Computed values

When an O vacancy near the interface of SiO2 on the polar faces of 4H-SiC (model 4) (3.3 Å into the amorphous SiO2 from interface 1, the Si face, (0001), of 4H-SiC against SiO2, total charge 0, reaction: Si-Si + a free H atom → Si• + H-Si, or a bridge of H) is calculated with r²SCAN+rVV10 (remark: one path at one site in one model; may include a change elsewhere in the stack; not checked against measurements), the E<sub>initial</sub> (ref. neutral site + isolated H atom) is -0.16 eV and the final-state total energy relative to the neutral site and atomic H in vacuum is -2.32 eV.
We ran RPBE on V_O near the a-SiO<sub>2</sub>/1L-MoS<sub>2</sub> interface (4.5 Å into the amorphous SiO2 from interface 1, total charge 0, reaction: Si-Si + a free H atom → Si• + H-Si, or a bridge of H) (remark: one path at one site in one model; may include a change elsewhere in the stack; the start was held apart, and is no minimum; not checked against measurements) and found that its E<sub>initial</sub> (ref. neutral site + isolated H atom) is 0.27 eV.
We ran RPBE on an O vacancy near the interface of amorphous HfO2 on amorphous SiO2 (model 2) (5.3 Å into the amorphous SiO2 from interface 1, total charge 0, reaction: Si-Si + a free H atom → Si• + H-Si, or a bridge of H) (remark: one path at one site in one model; not checked against measurements) and found that its E<sub>initial</sub> (ref. neutral site + isolated H atom) is 0.19 eV, its saddle-point energy relative to the neutral site and a free H atom is 0.30 eV and its final-state total energy relative to the neutral site and atomic H in vacuum is -1.41 eV.